At the HSE06 with spin–orbit coupling level, holes in Sr2GeSe4 (space group Ama2) shows a thermopower S with 1e+18 carriers/cm³ at 300 K of 560 μV/K, a thermopower S with 1e+19 carriers/cm³ at 300 K of 366 μV/K, a thermopower S with 1e+20 carriers/cm³ at 300 K of 198 μV/K and a thermopower S with 1e+21 carriers/cm³ at 300 K of 70 μV/K.

At the r2SCAN with spin–orbit coupling level, conduction-band electrons in 3R β-copper(I) thiocyanate (space group #160) shows a thermopower S with 1e+18 carriers/cm³ at 300 K of -717 μV/K, a thermopower S with 1e+19 carriers/cm³ at 300 K of -519 μV/K, a thermopower S with 1e+20 carriers/cm³ at 300 K of -322 μV/K and a thermopower S with 1e+21 carriers/cm³ at 300 K of -136 μV/K.

At the r2SCAN with spin–orbit coupling level, conduction-band electrons in chalcopyrite copper gallium telluride (remark: The undoped crystal's own electrons and holes change the coefficient by 10 μV/K or more up to 10¹⁸ per cm³ at 900 K, and the second set's often at heavier doping and lower temperature too. Those values hang on the gap, and on giving electrons and holes the same relaxation time. r2SCAN usually makes a gap too narrow. HSE06 gives these bands a gap of 1.18 eV) shows a thermopower S with 1e+18 carriers/cm³ at 300 K of -240 μV/K, a thermopower S with 1e+19 carriers/cm³ at 300 K of -156 μV/K, a thermopower S with 1e+20 carriers/cm³ at 300 K of -95 μV/K and a thermopower S with 1e+21 carriers/cm³ at 300 K of -42 μV/K.

According to HSE06 with spin–orbit coupling, p-type conduction in BaCaZnTe3 (space group #63) has a thermopower S with 1e+18 carriers/cm³ at 300 K of 416 μV/K, a thermopower S with 1e+19 carriers/cm³ at 300 K of 233 μV/K, a thermopower S with 1e+20 carriers/cm³ at 300 K of 110 μV/K and a thermopower S with 1e+21 carriers/cm³ at 300 K of 28 μV/K.

At the HSE06 with spin–orbit coupling level, conduction-band electrons in Si2Te3S (space group #8) shows a thermopower S with 1e+18 carriers/cm³ at 300 K of -414 μV/K, a thermopower S with 1e+19 carriers/cm³ at 300 K of -222 μV/K and a thermopower S with 1e+20 carriers/cm³ at 300 K of -74 μV/K.

According to HSE06 with spin–orbit coupling, conduction-band electrons in LuY7O12 (space group #24) has a thermopower S with 1e+18 carriers/cm³ at 300 K of -409 μV/K, a thermopower S with 1e+19 carriers/cm³ at 300 K of -218 μV/K and a thermopower S with 1e+20 carriers/cm³ at 300 K of -70 μV/K.

According to r2SCAN with spin–orbit coupling, electrons in SnSiF6 (space group Fm-3m) has a thermopower S with 1e+18 carriers/cm³ at 300 K of -588 μV/K, a thermopower S with 1e+19 carriers/cm³ at 300 K of -390 μV/K, a thermopower S with 1e+20 carriers/cm³ at 300 K of -201 μV/K and a thermopower S with 1e+21 carriers/cm³ at 300 K of -62 μV/K.

At the HSE06 with spin–orbit coupling level, electrons in Ag6SiO4(SO4) (space group I41/amd) shows a thermopower S with 1e+18 carriers/cm³ at 300 K of -438 μV/K, a thermopower S with 1e+19 carriers/cm³ at 300 K of -244 μV/K and a thermopower S with 1e+20 carriers/cm³ at 300 K of -83 μV/K.

At the HSE06 with spin–orbit coupling level, holes in Sr3TeSe2 (space group Immm) shows a thermopower S with 1e+18 carriers/cm³ at 300 K of 412 μV/K, a thermopower S with 1e+19 carriers/cm³ at 300 K of 225 μV/K, a thermopower S with 1e+20 carriers/cm³ at 300 K of 95 μV/K and a thermopower S with 1e+21 carriers/cm³ at 300 K of 34 μV/K.

At the HSE06 with spin–orbit coupling level, p-type conduction in Ca2BN2Cl (space group #62) shows a thermopower S with 1e+18 carriers/cm³ at 300 K of 711 μV/K, a thermopower S with 1e+19 carriers/cm³ at 300 K of 513 μV/K, a thermopower S with 1e+20 carriers/cm³ at 300 K of 317 μV/K and a thermopower S with 1e+21 carriers/cm³ at 300 K of 137 μV/K.

At the r2SCAN with spin–orbit coupling level, conduction-band electrons in Sr2MgTeO6 (space group #12) shows a thermopower S with 1e+18 carriers/cm³ at 300 K of -391 μV/K, a thermopower S with 1e+19 carriers/cm³ at 300 K of -201 μV/K and a thermopower S with 1e+20 carriers/cm³ at 300 K of -63 μV/K.

At the HSE06 with spin–orbit coupling level, p-type conduction in BaMgS2 (space group #59) shows a thermopower S with 1e+18 carriers/cm³ at 300 K of 473 μV/K, a thermopower S with 1e+19 carriers/cm³ at 300 K of 284 μV/K, a thermopower S with 1e+20 carriers/cm³ at 300 K of 155 μV/K and a thermopower S with 1e+21 carriers/cm³ at 300 K of 104 μV/K.